Computed values

[GGA-PBEsol] Pd4Cu5 [I4/mmm]: cell volume per atom = 12.9 Å^3/atom